Calculated properties

zinc blende NbN by PBEsol => density of electronic states g(E) within roughly 0.2 eV on either side of the Fermi level 0.668 states/eV per atom, relative energy (rocksalt phase = 0) 330.6 meV per atom
Na4SSe (space group P4/mmm), +1% biaxial strain in the (001) plane by r2SCAN+D3(BJ) => mean atomic volume 24.2 A^3/atom
SiGe (space group P-6m2), -2% uniaxial strain along [11-20] by Tersoff (force field) => lowest ω_opt(Γ) (< 0 if imaginary) 125.9 cm^-1
CoNiCuGa (space group F-43m) by PBE => magnetic moment 0.24 μ_B/atom
SbSeBr (space group Pnma) by PBE+D3(BJ) => mean atomic volume 28.1 A^3/atom
VNbO4 (space group Cmmm), -1.2% uniaxial strain along [100] by PBEsol => magnetic moment 0.30 μ_B/atom
W3MoSe8 (space group Pmm2), +1.5% biaxial strain in the (010) plane by HSEsol => calculated minimum vertical band gap 1.671 eV
TiVFe2 (space group P4/mmm) by LAK (remark: doubtful) => magnetic moment 0.27 μ_B/atom
CsCaH3 (space group Pm-3m) by PBEsol (remark: without LO-TO splitting) => highest-frequency Γ mode without LO–TO splitting 1048 cm^-1
Ba3Zr2SnO9 (space group P4/mmm), at 4 GPa by MS2 => effective mass of electrons 0.45 mₑ
MoSeTe (space group P-6m2) by r2SCAN (remark: doubtful) => orientationally averaged effective hole mass (harmonic average) 0.866 mₑ
HfZrTi2O8 (space group Pm), -1% uniaxial strain along [001] by MACE-MPA-0+D3(BJ) (machine-learned potential) => mean atomic volume 19.2 A^3/atom
GeZr2O6 (space group Immm) by LDA (remark: doubtful) => orientationally averaged electronic relative permittivity ε_r,∞ 6.541, directionally averaged long-wavelength refractive index 2.558
Fe2OTe, 2D sheet by PBE+U (remark: doubtful: the cells may differ in a second way, such as a distortion that only some of them made, so their differences needn't come from the stated change) => magnetic moment 1.84 μ_B/atom
Ga2AlSbAs2 (space group P3m1), -3% uniaxial strain along [11-20] by r2SCAN => lowest ω_opt(Γ) (< 0 if imaginary) 48.19 cm^-1
PbSrTi2O6 (space group P4/mmm), on the lattice of PbCaTi2O6 by PBE => calculated band gap 1.56 eV; vs measured: Pb0.5Sr0.5TiO3 (alloy): optical gap 3.55 eV (film)